| compound | symmetry | case | functional | remark | formation enthalpy [eV/atom] |
|---|---|---|---|---|---|
| Hf2MoSiC4 | P3m1 | P3m1 order with 30% unlike pairs | hybrid DFT (HSE06) | doubtful: it includes the strain energy of another functional's geometry | 0.04 |
| HgSc2Zr | P4/mmm | - | SevenNet-l3i5 (machine-learned potential) | - | -0.18 |
| ordered In0.5Ga0.5B2 | Immm | - | DFT-PBEsol | - | 0.44 |
| ZrSn2PtS8 | P3m1 | - | DFT (LDA) | doubtful: it includes the strain energy of another functional's geometry | -0.83 |
| Ag2SiS3 | Cc | - | DFT-PBEsol | - | -0.38 |
| Ca2SrBaTe8 | P422 | - | hybrid DFT (HSE06) | - | -1.26 |
| Cr2Rh3 | I4/mmm | - | DFT-PBEsol | - | 0.14 |
| MoRu2VN4 | P3m1 | - | PET-OMat-S (machine-learned potential) | - | -0.08 |
| Nb3BC3 | Imm2 | - | hybrid DFT (HSE06) | - | -0.25 |
| In2AgAu2Co | R3m | - | r2SCAN+rVV10 | doubtful: it includes the strain energy of another functional's geometry | 0.09 |
| Rh3Co13 | Cmm2 | - | DFT-PBEsol | - | 0.03 |
| Cr2GdGe2 | I4/mmm | - | DFT (r2SCAN) | - | -0.51 |
| CaGeH6 | R-3 | - | hybrid DFT (HSE06) | doubtful: it includes the strain energy of another functional's geometry | 0.05 |
| CsHP2MoO9 | P21/c | - | hybrid DFT (HSE06) | - | -2.11 |
| Co4PtNi5 | C2/m | - | BEEF-vdW | doubtful: it includes the strain energy of another functional's geometry | 0.01 |
| InAgAu2 | I4/mmm | - | rSCAN | - | -0.15 |
| Al5CoMn4 | P4/mmm | - | PET-OMat-S (machine-learned potential) | - | -0.36 |
| CaMg | Pm-3m | - | MACE-MPA-0 (machine-learned potential) | - | -0.08 |
| Al12Ru3Fe | Amm2 | - | DFT (LDA) | doubtful: it includes the strain energy of another functional's geometry | -0.44 |
| PbGe8Si3 | P3m1 | - | DFT (r2SCAN) | - | 0.12 |
| CuSr2LiO4 | P4/mmm | - | RPA@r2SCAN | doubtful: it includes the strain energy of another functional's geometry | -2.16 |
| Bi2SeO6 | Ccce | - | WC | doubtful: it includes the strain energy of another functional's geometry | -1.04 |
| ordered Ta0.5Nb0.5O2 | R3m | - | HSE06+D3(BJ) | - | -2.21 |
| ordered SnS0.5Te0.5 | R-3m | - | rev-vdW-DF2 | - | -0.42 |